DFT results

- MgCdZn2Se4 [I-42m, No. 121]: r2SCAN (remark: without LO-TO splitting) highest optical phonon frequency at Γ 304 cm-1
- MgScRuCu [F-43m, No. 216]: r2SCAN enthalpy of formation -0.24 eV/atom